First-principles data

InGaAlAs3 in P3m1, (11-20) surface, 4.2 Å film by GGA-PBE → VBM depth below vacuum 5.34 eV